{"formula": "Br₈CdLi₃Na₃", "sg": "C2/m", "case": "neutral Li-site vacancy (VLi) (site 2 of 2), calculated in a cell of 30 atoms", "xc": "PW91", "net spin moment of the cell [μB]": 0.943, "largest spin moment on one atom [μB]": 0.079}
{"formula": "rock-salt CdSe (001)", "case": "14.2-Å-thick slab", "xc": "DFT (PBEsol)", "work function [eV]": 5.00}
{"formula": "FeCoB2", "sg": "Pmc21", "case": "(010) surface, 3.9 Å film", "xc": "DFT (PBEsol)", "surface energy [J/m²]": 3.31}
{"formula": "As₂GePb", "sg": "Cm", "case": "two-dimensional (2D) nanosheet, 2-layer slab", "xc": "HSEsol", "theoretical smallest direct gap [eV]": 0.691}
{"formula": "Fe2CoNiB2", "sg": "Cm", "xc": "SCAN", "remark": "doubtful: it includes the strain energy of another functional's geometry", "formation energy [eV per atom]": -0.26}
{"formula": "C₂Hf₂NZr", "sg": "P3m1", "case": "Sn substitutional on Hf (SnHf) (next to 6 C), biaxial ε_∥ = +2.4% on (0001), 5.56% Sn", "xc": "DFT (PBE)", "density of states within about 0.4 eV of the Fermi level [states/eV per atom]": 0.184}
{"formula": "Cu₂InO₄Sc (11-20)", "sg": "P-3m1", "case": "6.5-Å-thick slab", "xc": "DFT-LDA", "electron affinity [eV]": 4.24}
{"formula": "WMoSi4", "sg": "Imma", "case": "Mn substituting for W, 25% Mn", "xc": "DFT-LDA", "density of states within about 0.4 eV of the Fermi level [states/eV per atom]": 0.184}